Computed values

Calculations on the reaction Si-H* + MoOF4 → Si-F* + MoHOF3 on Si(100)-(2×1):H with one H per dimer atom (lateral cell area: 1.18 nm²) with rev-vdW-DF2//r2SCAN+rVV10 (remark: not checked against measurements) yield a reaction energy (from the separated reactants to the adsorbed products) of -0.20 eV, a reaction energy (from the separated reactants to the separated products) of 0.19 eV and a desorption energy of the gaseous product of 0.39 eV.
With rev-vdW-DF2, we obtain for the reaction IrCl3* + Si* → IrCl2* + SiCl* on Si-terminated IrSi(011) (axes b < a < c) (remark: this method puts whole depositions too far uphill; a bond is so stretched that an adsorbate may be little more than its pieces) a reaction energy (each species adsorbed separately) of -0.76 eV.
With r2SCAN+rVV10//rev-vdW-DF2, we obtain for the decomposition of adsorbed cyclo[CH2CH2CH2CH2CH2CH2CH2CH] to adsorbed cyclo[CH2CH2CH2CH2CH2CH2CHCH] and adsorbed H on Si-terminated PtSi(011) (cell axes b < a < c) (remark: not checked against measurements) a reaction energy (each species adsorbed separately) of -0.38 eV.
Calculations on the reaction P=O + NH3 → P(NH2)-OH of one molecule with one P=O bond in PSG with a 1:8 P:Si atomic ratio (modeled as Si32P4O74) (site-averaged over 3 representative bonds) with rev-vdW-DF2 on r2SCAN+rVV10 geometries (remark: the same calculation in r2SCAN+rVV10 missed its lab check on reaction energies; the glass is a bond-switching model) yield a reaction energy (from the free gas and the empty glass, negative if favourable) of 0.56 eV.
Calculations on the ligand transfer F* + AlCl(CH3)2 → CH3* + AlFCl(CH3), which hands CH3 to a top Hf atom (originally bonded to 5 F and 3 O; already with 2 CH3 in place of as many F) on m-HfO2(-111) fluorinated to 18.3 F per nm² (lateral cell area of 1.31 nm²) with rev-vdW-DF2//r2SCAN+rVV10 (remark: not checked against measurements; a surface atom is also pulled from its site; the starting surface has a lower form; the surface is metastable, as it has a lower form) yield a reaction energy (from the separated reactants to the separated products) of 0.77 eV, a reaction energy (from the separated reactants to the adsorbed products, before desorption) of -1.06 eV and a desorption energy of the gaseous product of 1.83 eV.
Calculations on the reaction OH* + pyrrole → NC4H4* + H2O on amorphous SiO2 with 4.1 OH per nm² (1.45 nm² cell) with rev-vdW-DF2//r2SCAN+rVV10 (remark: not checked against measurements; one patch of a glass that a learned potential made; the slab has a lower form) yield a reaction energy (from the separated reactants to the adsorbed products) of 0.50 eV, a reaction energy (from the separated reactants to the separated products) of 0.58 eV and a desorption energy of the gaseous product of 0.08 eV.
With RPBE//rev-vdW-DF2, we obtain for the reaction Al(CH3)3* → Al(CH3)2* + CH3* on Mo(111) (remark: this method puts whole depositions too far uphill) a reaction energy (each species adsorbed separately) of 0.05 eV.
Calculations on the reaction Ru(CH2CHCHCH2)* + O* → Ru* + CH2CHCHCH2O* on Ru(0001) with RPBE//rev-vdW-DF2 (remark: this method puts whole depositions too far uphill) yield a reaction energy (each species adsorbed separately) of 0.96 eV.
With r2SCAN+rVV10, we obtain for the reaction O-H* + MoOCl4 → O-MoOCl3* + HCl on TiN(111) terminated by a full O overlayer where the next N plane would sit, with one H per three O (lateral cell area: 0.93 nm²) (remark: not checked against measurements) a reaction energy (from the separated reactants to the adsorbed products) of -1.59 eV, a reaction energy (from the separated reactants to the separated products) of -1.14 eV and a desorption energy of the gaseous product of 0.45 eV.
With rev-vdW-DF2, we obtain for the reaction CH3N(C)CH2CH(CH2)O* → CH3N(C)CH2CHCH2* + O* on Ni(111) (remark: not checked against measurements) a reaction energy (each species adsorbed separately) of -0.70 eV.
With r2SCAN+rVV10//rev-vdW-DF2, we obtain for the reaction WBr2* → WBr* + Br* on W(110) (remark: this method puts whole depositions too far uphill) a reaction energy (each species adsorbed separately) of -0.11 eV.
With r2SCAN+rVV10, we obtain for the reaction N-H* + Hf(NO3)4 → N-Hf(NO3)3* + HNO3 on non-crystalline Si3N4 with 4.3 surface NH2 and 4.3 surface NH per square nanometer (lateral cell area: 1.16 nm²) (remark: not checked against measurements; its edge-sharing tetrahedra may be unusually reactive; one patch of a glass that a learned potential made; the slab has a lower form) a reaction energy (from the separated reactants to the adsorbed products) of -0.85 eV, a reaction energy (from the separated reactants to the separated products) of -0.31 eV and a desorption energy of the gaseous product of 0.54 eV.
Calculations on the surface dissociation step SiCl2F2* + * → SiClF2* + Cl* on Ni/Si-terminated NiSi(111) with r2SCAN+rVV10//rev-vdW-DF2 (remark: not checked against measurements) yield a reaction energy (each species adsorbed separately) of -1.51 eV.
With optB88-vdW//rev-vdW-DF2, we obtain for *CH2NC(CH3)NC + *O → *CHNC(CH3)NC + *OH on Rh(111) (remark: not checked against measurements) a reaction energy (each species adsorbed separately) of 0.06 eV.
With HSE06-D3(BJ)//r2SCAN+rVV10 with a ωB97M-V cluster correction, we obtain for the reaction Cl* + H* → HCl(g) (recombinative desorption) with one atom from each of two neighbouring top atoms that aren't dimerised (GeH-Cl and SnH-H) on otherwise H-passivated Ge(001)-2×1 surface (2.56 nm² slab cell) (remark: not checked against measurements) a reaction energy (to the separated products) of 0.34 eV, a reaction energy (to the adsorbed products, before desorption) of 0.18 eV and a desorption energy of the gaseous product of 0.16 eV.
With r2SCAN+rVV10//rev-vdW-DF2, we obtain for the reaction CH3N(CH)CH3* → CH3N(CH)CH2* + H* on Cu(111) (remark: not checked against measurements) a reaction energy (each species adsorbed separately) of 0.35 eV.